Computed values

The reaction Si(nPr)(OMe)3 → C6H15O3Si* + H* (by C-H scission, on the surface's metal atoms; Si(nPr)(OMe)3 = trimethoxy(propyl)silane) on bare cubic TaN(100), distorted (1.54 nm² cell) was studied in r2SCAN+rVV10 (remark: a structure isn't fully relaxed; its electronic state is in doubt; the ideal slab's distortion is peculiar to this cell), where its net Bader charge of the reacting Ta atom at the TS equals 1.88 e, its net Bader charge of the reacting C atom at the TS equals -0.93 e and its net Bader charge of the reacting H atom at the TS equals -0.18 e.